According to PBE+D3(BJ), TiPb₂S₆ in P-3m1 (-0.75% equibiaxial strain in (0001)) has a strain-induced change in total energy of 0.937 meV per atom and a mean in-plane stress σ∥ (positive = tensile) of -0.896 GPa.
At the SevenNet-l3i5+D3(BJ) (machine-learned potential) level, nitratine (NaNO₃) in R-3c ((0001) biaxial strain, ε∥ = +1.5%, ε⊥ = 0) shows a strain-induced change in total energy of 1.472 meV per atom and a mean in-plane stress σ∥ (positive = tensile) of 1.217 GPa.
At the DFT (PBEsol) level, YSc4InN6 in Amm2 (-1.2% biaxial strain in the (001) plane) shows a strain-induced change in total energy of 2.885 meV per atom and a mean in-plane stress σ∥ (positive = tensile) of -2.597 GPa.
At the rev-vdW-DF2 level, HfZr₂TaSe₈ in C2/m (under +1.2% shear between [001] and [010]) shows a strain-induced change in total energy of 0.511 meV per atom and a τ of 0.554 GPa.
According to DFT (PBEsol), CePdGa₆ in P4/mmm ((100) biaxial strain, ε∥ = -3%, ε⊥ = 0) has a strain-induced change in total energy of 24.64 meV per atom and a mean in-plane stress σ∥ (positive = tensile) of -7.788 GPa.
According to MACE-MPA-0 (machine-learned potential), orthorhombic perovskite BaTiO₃ (+3.6% equibiaxial strain in (001)) has a strain-induced change in total energy of 29.24 meV per atom and a mean in-plane stress σ∥ (positive = tensile) of 8.872 GPa.
According to DFT (LDA), HgZnS₂ in P3m1 ((0001) biaxial strain, ε∥ = -3%, ε⊥ = 0) has a strain-induced change in total energy of 20.39 meV per atom and a mean in-plane stress σ∥ (positive = tensile) of -5.198 GPa.
According to DFT (PBE), thortveitite-type Mg₂As₂O₇ in C2/m ((001) biaxial strain, ε∥ = +2%, ε⊥ = 0) has a strain-induced change in total energy of 5.864 meV per atom and a mean in-plane stress σ∥ (positive = tensile) of 3.984 GPa.
According to vdW-DF-cx, WMo in Cmmm (-2% equibiaxial strain in (100)) (remark: doubtful: it includes the strain energy of another functional's geometry) has a strain-induced change in total energy of 24.52 meV per atom.
According to CHGNet 0.3.0 (machine-learned potential), HfSnTe₄ in I-4 (+2.4% equibiaxial strain in (001)) has a strain-induced change in total energy of 1.673 meV per atom and a mean in-plane stress σ∥ (positive = tensile) of 0.226 GPa.
According to rigid-ion Morse (force field), TiSi2O6 in C2 (-1% biaxial strain in the (100) plane) has a strain-induced change in total energy of 0.500 meV per atom and a mean in-plane stress σ∥ (positive = tensile) of -0.566 GPa.
According to DFT (PBEsol), Mg₂Zn₂S₃Se in P3m1 (+0.8% equibiaxial strain in (0001)) has a strain-induced change in total energy of 0.899 meV per atom and a mean in-plane stress σ∥ (positive = tensile) of 0.906 GPa.
According to DFT (PBE), BaSnHf2O6 in Amm2 (+1.5% uniaxial strain along [100]) has a strain-induced change in total energy of 2.360 meV per atom and an axial stress under uniaxial loading (tensile positive) of 3.456 GPa.
At the bond-order (force field) level, ZnCdTe2 in P3m1 (-2.25% uniaxial strain along [11-20]) shows a strain-induced change in total energy of 1.399 meV per atom and an axial stress under uniaxial loading (tensile positive) of -0.785 GPa.
At the PET-OMat-S (machine-learned potential) level, Mo3Fe3AlGe in Pm (+1.6% biaxial strain in the (010) plane) shows a strain-induced change in total energy of 7.052 meV per atom and a mean in-plane stress σ∥ (positive = tensile) of 4.837 GPa.
According to PET-OMat-S (machine-learned potential), Rb₂PdTe₂ in Immm ((001) biaxial strain, ε∥ = +3%, ε⊥ = 0) has a strain-induced change in total energy of 11.85 meV per atom and a mean in-plane stress σ∥ (positive = tensile) of 1.622 GPa.
According to DFT (PBEsol), In₂TeS in Ima2 (+2% [100] uniaxial strain) has a strain-induced change in total energy of 1.991 meV per atom and an axial stress under uniaxial loading (tensile positive) of 1.171 GPa.
According to PET-OMAD-S (machine-learned potential), TiMo₇ in C2/m (-3% [001] uniaxial strain) has a strain-induced change in total energy of 8.770 meV per atom and an axial stress under uniaxial loading (tensile positive) of -6.600 GPa.
According to PET-MAD-S 1.6 (machine-learned potential), HfMoN₂ in P-6m2 (+2% equibiaxial strain in (0001)) has a strain-induced change in total energy of 14.11 meV per atom and a mean in-plane stress σ∥ (positive = tensile) of 10.32 GPa.
At the SevenNet-0+D3(BJ) (machine-learned potential) level, NaTa₃O₈ in Pmmn (-2.4% [010] uniaxial strain) shows a strain-induced change in total energy of 3.006 meV per atom and an axial stress under uniaxial loading (tensile positive) of -2.805 GPa.
At the LAK level, MgZnO₂ in P3m1 (+2% equibiaxial strain in (0001)) shows a strain-induced change in total energy of 6.066 meV per atom and a mean in-plane stress σ∥ (positive = tensile) of 3.846 GPa.
At the PET-MAD-S 1.6 (machine-learned potential) level, Ge9Si in I-4m2 (+2.4% shear strain between [001] and [100]) shows a strain-induced change in total energy of 1.858 meV per atom and a τ of 1.107 GPa.
At the GFN1-xTB (tight binding) level, Ga₅AlAs₆ in C222 ((001) biaxial strain, ε∥ = +2%, ε⊥ = 0) shows a strain-induced change in total energy of 6.995 meV per atom and a mean in-plane stress σ∥ (positive = tensile) of 2.294 GPa.
At the DFT (PBEsol) level, SnSi₅ in P2₁/m (-2% equibiaxial strain in (001)) shows a strain-induced change in total energy of 8.592 meV per atom and a mean in-plane stress σ∥ (positive = tensile) of -3.007 GPa.